Calculated properties

MgSe₂Zn in No. 31 was studied in r2SCAN+rVV10 shifted to the HSE06 gap, where its direct optical absorption onset E_onset at 1 μm⁻¹ equals 3.06 eV, its calculated absorption threshold measured from the band-gap energy equals 0.04 eV, its direct optical absorption onset E_onset at 10 μm⁻¹ equals 4.10 eV, its direct optical absorption coefficient α at λ = 589 nm equals 0.00 per μm and its ideal solar cell efficiency for a 0.5 μm thick absorber with direct absorption only equals 3.9 %.
Within r2SCAN+U+rVV10, CoF₈Sb₂ in No. 12 is found to have a calculated smallest direct gap of 3.66 eV and a calculated band gap including spin-orbit coupling of 3.65 eV.
Within HSE06 hybrid DFT, CaGa₄O₇ in No. 31 is found to have a calculated band gap of 4.5 eV.
Within r2SCAN meta-GGA, Sr4Ag3In in Pmm2 is found to have an electronic DOS at the Fermi energy of 0.69 per eV per atom.
Within r2SCAN + SOC, CuKTe in No. 187 is found to have a r2SCAN+SOC band gap of 0.89 eV.
Within r2SCAN meta-GGA, Ni₉Sc₂Sr in No. 166 is found to have a calculated band gap of 0.0 eV.
SrAlF₅ (strontium aluminum fluoride) in No. 14 was studied in r2SCAN meta-GGA, where its rate of change of the band gap with pressure equals 88.8 meV/GPa, its calculated hydrostatic deformation potential of the gap (dE_g/dlnV) equals -6.27 eV, its calculated aV (lowest direct gap) equals -6.30 eV and its bulk modulus equals 70.6 GPa.
Within r2SCAN meta-GGA, PtSi₂Zr in No. 63 is found to have a nearest-neighbour spacing d(Si–Si) of 2.34 Å, a shortest Pt–Si bond length of 2.35 Å and a shortest Zr–Si bond length of 2.81 Å.